Crystal	System	Functional	Remark	Result
a-SiO2 with F coverage of 4.1 nm⁻²	F atom (bonded to Hf; one of 4 alike) of intact adsorbed HfF4, coverage 0.69 per nm²	r2SCAN+rVV10	one small patch, and a learned potential made the glass; the surface is metastable, as it has a lower form	d_F-Hf 1.93 Å; vertical distance above the highest heavy atom of the adsorbate-free surface -1.7 Å
amorphous In-Zn oxide (In:Zn = 5:1)	O atom (bonded to 3 In and 1 Zn; to 4 In without the defect; 3.21 Å from the defect) at interstitial H (charge +1; as a hydroxyl; nearest metals In at 2.7 Å, Zn at 2.7 Å, In at 2.8 Å, In at 2.9 Å and In at 3.2 Å)	LAK on r2SCAN geometries	such values missed their lab check; a learned potential made the glass; includes a lasting rearrangement of the glass	¹⁷O quadrupolar coupling constant C_Q 3.25 MHz